Simulation summary

Q: What does HISS give for orthorhombic Ag$_3$SeF$_2$ [#71]?
A: The density of states within about 0.4 eV of the Fermi energy is 0.164 states/eV per atom.

Task: estimate the DFT-HSE06 result for substitutional Hg on the Al site ($\mathrm{Hg_{Al}}$) (3-fold site) in tetragonal Al$_5$RhLa [#123] (1 in every 20 substituted).
Answer: density of states within about 0.4 eV of the Fermi energy 0.238 states/eV per atom

Q: What does DFT-HSE06 give for a film, in (11-20) orientation, of NbCaB$_4$ (~8 Å thick, outermost Ca replaced by Sr)?
A: The work function is 3.07 eV.

Task: estimate the DFT-r2SCAN result for a neutral vacancy on the O sublattice ($\mathrm{V_{O}}$) in tetragonal AgRb$_5$O$_2$Te [#123] (calculated in a cell of 36 atoms).
Answer: average outward displacement of the defect's nearest neighbors -0.011 angstrom and maximum change in position of a host atom 0.149 angstrom

Q: What does r2SCAN+rVV10 give for substitutional Te on the S site ($\mathrm{Te_{S}}$) (site 5 of 5) in orthorhombic ZnCd$_2$Mg$_2$S$_5$ [#44] (1 in every 15 substituted) (remark: doubtful: it includes the strain energy of another functional's geometry)?
A: The energy of substitution is 1.34 eV.

Q: What does MS0 give for substitutional Ga on the Co site ($\mathrm{Ga_{Co}}$) in tetragonal Al$_4$CoRu$_3$ [#123] (1 in every 4 substituted)?
A: The density of states within about 0.4 eV of the Fermi energy is 0.580 states/eV per atom.

Task: estimate the DFT-r2SCAN result for substitutional Hg on the In site ($\mathrm{Hg_{In}}$) in orthorhombic Ga$_3$In$_2$As$_4$Sb [#22] (1 in every 6 substituted).
Answer: energy of substitution 0.90 eV

Task: estimate the rev-vdW-DF2 result for substitutional Sb on the Si site ($\mathrm{Sb_{Si}}$) in tetragonal Cu$_6$LaSi$_2$ [#123] (dopant: Sb, 25%).
Answer: density of states within about 0.4 eV of the Fermi energy 0.363 states/eV per atom

Q: What does DFT-HSE06 give for tetragonal Ni$_4$Nb$_2$TaHfSi$_8$ [#107] (remark: doubtful)?
A: The ΔE$_f$ is -0.63 eV/atom.

Q: What does LDA+U give for hexagonal tricobalt nitride (Co$_3$N) [#182]?
A: The density of states within about 0.4 eV of the Fermi energy is 0.432 states/eV per atom, the spin polarisation of the electronic states near the Fermi level is 12.61 % and the highest spin moment of any atom is 1.532 μ_B.

Q: What does DFT-PBEsol give for orthorhombic CrMo$_4$W$_4$ [#69]?
A: The density of states within about 0.2 eV of the Fermi energy is 0.603 states/eV per atom, the VRH shear modulus G is 139.1 GPa, the Young's modulus E in the Hill approximation is 360.9 GPa, the Voigt-Reuss-Hill Poisson ratio ν$_{VRH}$ is 0.297, the longitudinal acoustic velocity (polycrystalline average) is 5.805 km s⁻¹ and the polycrystalline transverse sound velocity is 3.117 km s⁻¹.

Task: estimate the DFT-r2SCAN result for Sr substituting for K in perovskite KVF3 [Pm-3m] (1 in 8) (remark: not the ground state).
Answer: lattice constant a 4.148 angstrom, avg. dopant–NN distance (12 neighbors) 2.758 angstrom and relative variation of the volume per atom 1.549 %

Q: What does DFT-HSE06 give for the (001) surface of NiAu [P4/nmm] (13.9 Å film)?
A: The calculated band gap is 0.00 eV.

Q: What does DFT-HSE06 give for monoclinic GaIn$_4$P$_2$As$_3$(100) surface [#5] (slab thickness = 14.0 Å)?
A: The calculated band gap is 1.43 eV.

Task: estimate the rVV10 result for a neutral interstitial H atom ($\mathrm{H_{i}}$) in hexagonal vanadium monosulfide (VS) [#187] (36-atom supercell, S-rich conditions) (remark: doubtful: it includes the strain energy of another functional's geometry).
Answer: defect formation energy 0.65 eV

Task: estimate the DFT-PBEsol result for a neutral vacancy on the O sublattice ($\mathrm{V_{O}}$) in monoclinic AuO [#15] (32-atom supercell, O-rich conditions).
Answer: defect formation energy 1.66 eV

Task: estimate the DFT-PBEsol result for a neutral B interstitial in Ta2CrPd9 [P4/mmm] (24-atom cell) (remark: doubtful: the result may have an error that comes from the set-up or the analysis).
Answer: highest spin moment of any atom 2.904 μ_B

Q: What does DFT-PBEsol give for cubic AgIrSc$_2$(110) surface [#225] (slab thickness = 6.9 Å)?
A: The density of states within about 0.2 eV of the Fermi energy is 0.817 states/eV per atom.

Q: What does PET-MAD-S 1.6+D3(BJ) (machine-learned potential) give for monoclinic ThSe$_2$Cl$_2$ [#12]?
A: The bulk modulus is 18 GPa.

Q: What does r2SCAN-L give for trigonal Pd$_2$LaBaP$_2$ [#164] (remark: doubtful: it includes the strain energy of another functional's geometry)?
A: The ΔE$_f$ is -1.22 eV/atom.

Q: What does rVV10 give for monoclinic Cu$_2$Ba$_2$O$_3$ [#12] (remark: doubtful: it includes the strain energy of another functional's geometry)?
A: The ΔE$_f$ is -1.86 eV/atom.

Task: estimate the r2SCAN+D3(BJ) result for rhombohedral MoCu$_2$Cl$_6$ [#148].
Answer: ΔE$_f$ -0.92 eV/atom

Task: estimate the DFT-PBEsol result for orthorhombic InAu$_3$Y$_3$Mg$_2$ [#38] (remark: without LO-TO splitting).
Answer: highest phonon wavenumber at q = 0 (without LO–TO splitting) 267 cm^-1

Task: estimate the DFT-HSE06 result for trigonal Pd$_2$MgCaSi$_2$ [#164].
Answer: density of states within about 0.4 eV of the Fermi energy 0.337 states/eV per atom